With HSE06 on r²SCAN geometries, we obtain for an O atom (neighbours Zn at 1.93 Å (which has 4 O), Ga at 1.96 Å (4 O), Zn at 2.04 Å (4 O), Zn at 2.19 Å (5 O); 3.26 Å from the defect) at an O vacancy (charge +1; the missing O was bonded to 1 Ga and 2 Zn; nearest metals Zn at 1.5 Å, Ga at 2.0 Å, Zn at 2.8 Å, Ga at 3.0 Å and Zn at 3.1 Å) in amorphous Ga-Zn-O with Ga:Zn = 2:1 (remark: a learned potential made the glass; this form is never the stable one in HSE06) a s-like net spin within the atom's PAW radius of 0.004 electrons and a p-electron spin moment of the atom within its PAW sphere of 0.055 electrons. Calculations on an H atom (neighbours Zn at 1.64 Å (which has 4 O), Zn at 1.78 Å (3 O); nearest O at 2.18 and 2.37 Å) with the most spin in its sphere at interstitial H (charge 0; as H on metal; nearest metals Zn at 1.6 Å, Zn at 1.8 Å, In at 2.7 Å, Zn at 2.9 Å and Zn at 2.9 Å) in amorphous In-Zn-O with In:Zn = 1:5 with DFT (r2SCAN) (remark: a learned potential made the glass; the structure isn't a minimum in HSE06; this form is never the stable one in HSE06) yield a s-like net spin within the atom's PAW radius of 0.165 electrons. With HSE06 on r²SCAN geometries, we obtain for an O atom (neighbours Ga at 1.78 Å (which has 4 O), Zn at 1.92 Å (4 O), Zn at 1.94 Å (3 O); 2.42 Å from the defect) at an O vacancy holding two H (charge +1; as two H on metals; the missing O was bonded to 1 In and 3 Zn; nearest metals Zn at 1.8 Å, In at 2.0 Å, Zn at 2.1 Å, Zn at 3.0 Å and Zn at 3.1 Å) in low-density amorphous InGaZnO₄ (4.75 g/cm³) (remark: a learned potential made the glass; the structure isn't a minimum in HSE06; this form is never the stable one in HSE06) a s-like net spin within the atom's PAW radius of 0.004 electrons and a p-electron spin moment of the atom within its PAW sphere of 0.106 electrons. Calculations on a Zn atom (neighbours O at 1.92, 1.94 and 2.21 Å; H at 1.65 Å; nearest metal Zn at 2.93 Å; 1.65 Å from the defect) at an O vacancy holding one H (charge 0; as H on metal; the missing O was bonded to 1 In, 1 Ga and 1 Zn; nearest metals Zn at 1.9 Å, In at 2.2 Å, Ga at 2.9 Å, Zn at 3.3 Å and Zn at 3.7 Å) in amorphous In-Ga-Zn oxide (In:Ga:Zn = 1:3:2) with DFT (r2SCAN) (remark: a learned potential made the glass; this form is never the stable one in HSE06) yield a s-like net spin within the atom's PAW radius of 0.015 electrons, a p-electron spin moment of the atom within its PAW sphere of 0.016 electrons and a l = 2 spin population in the atom's PAW augmentation sphere of 0.005 electrons. With HSE06 on r²SCAN geometries, we obtain for an O atom (neighbours Zn at 2.05 Å (which has 4 O), In at 2.08 Å (5 O), In at 2.20 Å (5 O), In at 2.36 Å (6 O); 2.45 Å from the defect) at interstitial H (charge 0; as H on metal; nearest metals Zn at 1.7 Å, In at 2.1 Å, Zn at 2.6 Å, In at 2.8 Å and In at 3.0 Å) in In-Ga-Zn oxide (amorphous, 2:1:1 metal atomic ratio) (remark: a learned potential made the glass; the structure isn't a minimum in HSE06; this form is never the stable one in HSE06) a s-like net spin within the atom's PAW radius of 0.005 electrons and a p-electron spin moment of the atom within its PAW sphere of 0.153 electrons. With LAK on r²SCAN geometries, we obtain for an O atom (neighbours Ga at 1.85 Å (which has 3 O), In at 2.16 Å (4 O), In at 2.22 Å (5 O); 3.43 Å from the defect) at an O vacancy (charge +1; the missing O was bonded to 2 Ga and 1 Zn; nearest metals Zn at 1.8 Å, Ga at 1.8 Å, Ga at 2.9 Å, Ga at 3.2 Å and Ga at 3.2 Å) in amorphous In-Ga-Zn oxide (In:Ga:Zn = 1:2:1) (remark: a learned potential made the glass; this form is never the stable one in HSE06) a s-like net spin within the atom's PAW radius of 0.004 electrons and a p-electron spin moment of the atom within its PAW sphere of 0.057 electrons. Calculations on an In atom (neighbours O at 2.03, 2.04, 2.20, 2.22 and 2.30 Å; H at 2.19 Å; nearest metal Ga at 3.07 Å; 2.19 Å from the defect) at an O vacancy holding two H (charge +1; as two H on metals; the missing O was bonded to 1 In and 2 Ga; nearest metals Ga at 1.8 Å, In at 2.4 Å, In at 3.1 Å, Ga at 3.3 Å and Ga at 3.4 Å) in amorphous In-Ga oxide (In:Ga = 1:2) with LAK on r²SCAN geometries (remark: a learned potential made the glass; this form is never the stable one in HSE06) yield a s-like net spin within the atom's PAW radius of -0.004 electrons, a p-electron spin moment of the atom within its PAW sphere of -0.003 electrons and a l = 2 spin population in the atom's PAW augmentation sphere of 0.003 electrons. With LAK on r²SCAN geometries, we obtain for an O atom (neighbours Zn at 2.03 Å (which has 4 O), In at 2.09 Å (5 O), In at 2.23 Å (6 O); 2.93 Å from the defect) at an O vacancy (charge +1; the missing O was bonded to 3 In; nearest metals In at 1.9 Å, In at 2.1 Å, In at 2.7 Å, Zn at 3.0 Å and Zn at 3.3 Å) in amorphous In-Zn oxide (In:Zn = 1:1) (remark: a learned potential made the glass; this form is never the stable one in HSE06) a s-like net spin within the atom's PAW radius of 0.004 electrons and a p-electron spin moment of the atom within its PAW sphere of 0.071 electrons.